{"formula": "Ti3Rh2Au", "sg": "P4/mmm", "case": "Zr substituting for Ti (next to 8 Rh and 4 Ti), 1 in 12", "xc": "PBEsol+DMFT", "largest local d moment surviving at long times in the paramagnet [μ_B]": 0.343, "highest instantaneous on-site magnetic moment of the d electrons [μ_B]": 1.652}
{"formula": "Fe5Ni", "sg": "C2/m, #12", "xc": "PBEsol+DMFT", "remark": "not the ground state", "largest local d moment surviving at long times in the paramagnet [μ_B]": 0.892, "highest instantaneous on-site magnetic moment of the d electrons [μ_B]": 1.997, "quasiparticle mass renormalization": 2.032}
{"formula": "CaCo6Sb4", "sg": "P-6m2, #187", "xc": "PBEsol+DMFT", "largest local d moment surviving at long times in the paramagnet [μ_B]": 0.381, "highest instantaneous on-site magnetic moment of the d electrons [μ_B]": 1.446}
{"formula": "RuCo2Ni2 (100) surface", "sg": "C2/m, #12", "case": "3.6 Å slab", "xc": "PBEsol+DMFT", "largest local d moment surviving at long times in the paramagnet [μ_B]": 1.013, "highest instantaneous on-site magnetic moment of the d electrons [μ_B]": 1.688, "quasiparticle mass renormalization": 2.508}